DFT results

When the (100) face of NbTi (P4/nmm) (13.0 Å thin film) is calculated with r²SCAN, the vacuum work function is 3.4 eV.
When η-Ta2N3 is calculated with HSE, the calculated band gap E_g is 0.0 eV.
When B3N2As (I-4m2) is calculated with PET-MAD-S 1.6+D3(BJ) (machine-learned potential), the mean atomic volume is 8 A^3/atom.
We ran r²SCAN on the point defect Sn_{As} in In7As2Sb5 (C2/m) (1 in every 6 substituted) and found that its DOS near E_F (about ±0.4 eV) is 0.523 states/eV per atom.
We ran r²SCAN+SOC on the point defect Tl_{Al} in Al4RhSrSi2 (P4/mmm) (1 in every 16 substituted) and found that its substitution energy is 1.6 eV.
We ran PBEsol+D3(BJ) on the point defect Cd_{Cu} in Cu3AsS4 (P-43m) (1 in every 12 substituted) and found that its DOS near E_F (about ±0.4 eV) is 0.351 states/eV per atom.
When the point defect Ta_{Zn} in chalcopyrite SnZnAs2 (x_Ta = 10%) is calculated with HSE (remark: doubtful), the calculated width of the largest electronic gap close to E_F is 0.362 eV. When undoped SnZnAs2 (I-42d) is measured, the band gap is 0.73 eV.
We ran r²SCAN+D3(BJ) on Nb2Te3Se3 (Pm) and found that its mean atomic volume is 24 A^3/atom.